crystal	space group	functional	remark	calculated direct gap Eg^dir [eV]	calculated band gap in the presence of spin-orbit coupling [eV]
Al3 Ba1 Er1 N4 O3 Si1	P63mc	r2SCANh	4f levels left out	3.91	3.89